First-principles data

r2SCAN+rVV10 gives the reaction Si-O + HCl → Si-Cl + H-O of one molecule with one Si-O bond in MgSiO3 glass (product state of a bond of 1.73 Å taken as typical, attacked Si having 4 O neighbours, leaving O having 2 Si and 1 Mg neighbours at 120° and 132° from the bond) (remark: a learned potential made the glass; other bonds change too; the molecule falls apart with no barrier) a distance from the attacked Si to the leaving O of 3.14 Å, a distance from the attacked Si to the molecule's Cl of 2.14 Å, a distance from the molecule's Cl to the transferred H of 1.93 Å and a distance from the leaving O to the transferred H of 0.97 Å.
r2SCAN+rVV10 gives the reaction Si-O + CH3OH → Si-OCH3 + H-O of one molecule with one Si-O bond in Si28B6P4O75 glass (a borophosphosilicate with Si, B and P in the atomic proportions 14:3:2) (in the reactant complex for cleavage of one typical Si–O bond (length 1.6 Å, Si–O–Si angle 138°, Si center bound to 4 O, departing O to 2 Si)) (remark: the glass is a bond-switching model) a distance from the attacked Si to the leaving O of 1.60 Å, a distance from the attacked Si to the molecule's O of 4.08 Å, a distance from the molecule's O to the transferred H of 0.97 Å and a distance from the leaving O to the transferred H of 5.04 Å.
r2SCAN+rVV10 gives the reaction Si-O + H2 → Si-H + H-O of one molecule with one Si-O bond in amorphous SiO2 of low density (at one 1.62 Å bond picked as typical, with the attacked Si bonded to 4 O, and the leaving O to 2 Si at an angle of 129° to the bond, in the product) (remark: the glass is a bond-switching model) a distance from the attacked Si to the leaving O of 2.88 Å, a distance from the attacked Si to the molecule's attacking H of 1.45 Å, a distance from the molecule's attacking H to the transferred H of 2.10 Å and a distance from the leaving O to the transferred H of 0.96 Å.
r2SCAN+rVV10 predicts that the reaction Si-O + NH3 → Si-NH2 + H-O of one molecule with one Si-O bond in CaMgSi2O6 glass (initial state, molecule next to a typical 1.68 Å bond, attacked Si [4 O], leaving O [2 Si, 1 Mg, 96° and 126° to the bond]) (remark: a learned potential made the glass; other bonds change too) has a distance from the attacked Si to the leaving O of 1.69 Å, a distance from the attacked Si to the molecule's N of 2.96 Å, a distance from the molecule's N to the transferred H of 1.02 Å and a distance from the leaving O to the transferred H of 2.14 Å.